First-principles data

Within r2SCAN+rVV10, the (121) ZnInGaS₄ surface [I4̄] (remark: may be polar) is found to have a surface energy of 0.75 J/m2. Within r2SCAN+rVV10, the (210) surface of AsTe [Fm-3m] is found to have a surface energy of 0.43 J/m2.